DFT results

Formula; Space group; Theory; Result
SrCrSeO6; C2; r²SCAN; "shear modulus G 49.5 GPa; E 130 GPa; ν 0.31; ρ 4.58 g cm⁻³; B 106 GPa; Ranganathan–Ostoja-Starzewski anisotropy index 1.9"
AgTi₂Se₄; No. 10; r²SCAN; theoretical VBM–CBM gap 0.00 eV